First-principles data

Tl [P63/mmc], (0001) surface, 5.6 Å film | DFT-PBE | density of electronic states g(E) within roughly 0.2 eV on either side of the Fermi level 0.947 states/eV per atom
titanium antimonide TiSb$_2$ [I4/mcm], neutral H interstitial defect, 24-atom host supercell | DFT (r2SCAN) | largest displacement of a host atom 0.170 angstrom